Calculated properties

With PET-MAD-S 1.6 (machine-learned potential), we obtain for ordered PdGe0.5Si0.5 [No. 99] (remark: without LO-TO splitting) a top optical phonon of 315 cm⁻¹.